Within r²SCAN, Bi at a Σ = 19 (116)[11̄0] symmetric tilt GB in body-centred cubic Mo (energetically preferred site, 0.61 nm² of boundary area per solute atom) is found to have a d_min(Bi-Mo) at the Bi solute of 2.72 Å, a net Bader charge of the Bi solute of -0.21 e and a volume of the Voronoi polyhedron around the Bi solute of 21.2 Å³.